Calculated properties

harmonic transition-state theory on optB88-vdW//rev-vdW-DF2 gives NH* dissociation to H* and N* on the Al-terminated NiAl(100) surface (remark: the same calculation in rev-vdW-DF2 missed its lab check on barriers) a log₁₀ of the forward rate constant kf (s⁻¹) at 200 °C of -2.6, a log₁₀ of the forward rate constant kf (s⁻¹) at 300 °C of 0.3, a log₁₀ of the forward rate constant kf (s⁻¹) at 400 °C of 2.2 and a log10 of the reverse rate constant in s⁻¹ at 300 °C, per site at unit coverages of -3.5. harmonic transition-state theory on optB88-vdW//rev-vdW-DF2 predicts that the reaction Ir(Cp)* → Ir* + (Cp)* on Ir(100) (remark: the same calculation in rev-vdW-DF2 missed its lab check on barriers; DFT didn't follow the whole path) has a log₁₀ of the forward rate constant kf (s⁻¹) at 200 °C of -3.4, a log₁₀ of the forward rate constant kf (s⁻¹) at 300 °C of -0.9, a log₁₀ of the forward rate constant kf (s⁻¹) at 400 °C of 0.9 and a log10 of the reverse rate constant in s⁻¹ at 300 °C, per site at unit coverages of -1.5.